Computed values

formula & space group & case & functional & HSE06-D4 adsorption energy of CO [eV] \\
\hline
(100)-oriented CoZnSe$_2$ surface & I$\bar{4}$2d, no. 122 & slab: large & the study of adsorption in HSE06+D4 (starting from r2SCAN+rVV10's structures) & -0.32 \\